With SevenNet-l3i5 (machine-learned potential), we obtain for the (001) surface of Na4InBr5 in I4/m (12.2 Å film) an E_surf of 0.07 J m-2. With vdW-DF3-opt1, we obtain for Rh₂Pt in Pnma (remark: doubtful: it includes the strain energy of another functional's geometry) an E_form of -0.02 eV atom⁻¹. Calculations on Te6AsP7 in Pm with r2SCAN+D3(BJ) (remark: doubtful: it includes the strain energy of another functional's geometry) yield a mixing energy relative to Te₃As₄ and Te₃P₄ in the R-3m structure of -11.92 meV atom⁻¹. With TM, we obtain for neutral antisite Al on the Nb sublattice (15-fold site) in Nb₃AlC in Cmcm (30-atom simulation cell) a density of electronic states g(E) within roughly 0.4 eV on either side of the Fermi level of 0.472 states/eV per atom. With vdW-DF-cx, we obtain for the (110) HfIrCuAl surface in F-43m (4.4 Å thick film) a calculated band-gap energy of 0.00 eV. Calculations on the (11-20) CoPt surface in R3m (5.3 Å thick film) with BEEF-vdW (remark: doubtful: it includes the strain energy of another functional's geometry) yield an E_surf of 1.91 J m-2. Calculations on SrTaNiAs₂ in F222 with DFT (r2SCAN) yield an atomic volume of 20.7 Å3/atom. Calculations on the (110) surface of Ni4ZnAl3 in P4/mmm (8.1 Å film) with AM05 yield a vacuum work function of 4.55 eV. With WC, we obtain for BaCaPb in P4/nmm a calculated minimum vertical band gap of 0.180 eV. Calculations on Ni substituting for Hf in HfS₃ in P2₁/m (on 1 of 8 sublattice sites) with r2SCAN+rVV10 yield a cell length a of 5.087 angstrom, a b lattice parameter of 3.587 angstrom, a c lattice constant of 9.049 angstrom, an average nearest-neighbor distance at the 8-coordinate dopant site of 2.614 angstrom and a ΔV_atom/V_atom of 0.102 %. Calculations on a neutral Cu vacancy (8-fold site) in TaCu3 in P4/mmm (32-atom cell) with r2SCAN+D3(BJ)-ATM+SOC yield a density of electronic states g(E) within roughly 0.4 eV on either side of the Fermi level of 0.575 states/eV per atom. With r2SCAN+SOC, we obtain for the (110) Zr₄Al surface in I4/m (19.8 Å thick film) (remark: doubtful: it includes the strain energy of another functional's geometry) an E_surf of 2.07 J m-2. Calculations on the neutral Ge vacancy (4-fold site) in LaIr₂Ge₂ in P4/nmm (30-atom simulation cell) with EV93 yield a density of electronic states g(E) within roughly 0.4 eV on either side of the Fermi level of 0.554 states/eV per atom. With DFT (r2SCAN), we obtain for the (001) RhAsS surface in P2₁3 (8.6 Å thick film) an E_surf of 1.22 J m-2. With DFT (r2SCAN), we obtain for the (110) V₂Pd₅ surface in C2/c (8.7 Å thick film) a calculated band-gap energy of 0.00 eV. With r2SCAN+D3(BJ), we obtain for Br substituting for C in V₂GaC in P6₃/mmc (on 1 of 8 sublattice sites) a substitutional energy of 5.67 eV. Calculations on a neutral C interstitial in Ca2Zn3GaGe4 in P-4m2 (30-atom cell, from the pure elements) with DFT (PBEsol) yield a ΔE_f of 2.69 eV. With DFT (PBEsol), we obtain for CaPtGe in P2₁3 a density of electronic states g(E) within roughly 0.4 eV on either side of the Fermi level of 0.316 states/eV per atom, a modulus of rigidity (Hill average) of 8.83 GPa, a Young's modulus (Voigt–Reuss–Hill average) of 25.54 GPa, an elastic stiffness c11 of 81.42 GPa, an elastic stiffness c12 of 79.10 GPa and an elastic stiffness c44 of 24.15 GPa. Calculations on S substituting for O (site 2 of 4) in Sc₂ZnO₄ in R3m (on 1 of 16 sublattice sites) with r2SCAN+rVV10 yield a calculated width of the largest electronic gap close to E_F of 3.280 eV and a calculated energy gap between occupied and unoccupied states of 3.280 eV. With hybrid DFT (HSE06), we obtain for Pb substituting for Sn (next to 4 S and 2 Se) in a sheet of HfSn₂S₃Se₃ (16.7% Pb-doped) a calculated width of the largest electronic gap close to E_F of 0.965 eV and a calculated energy gap between occupied and unoccupied states of 0.965 eV. Calculations on the (100) NbCoAl surface in Pnma (6.0 Å thick film) with r2SCAN+rVV10 yield a vacuum work function of 4.43 eV. Calculations on a free-standing 2D crystal of Sb₂CrS₆ in C2/m (2L) with r2SCAN+rVV10 yield a vacuum work function of 5.58 eV. With SOGGA, we obtain for Ba₈LaYO₁₀ in P4 (remark: doubtful: it includes the strain energy of another functional's geometry) an E_form of -2.67 eV atom⁻¹. Calculations on Y₃ScRh₄Te₄ in P-43m with hybrid DFT (HSE06) yield a mixing energy relative to ScRhTe and YRhTe in the F-43m structure of 6.26 meV atom⁻¹.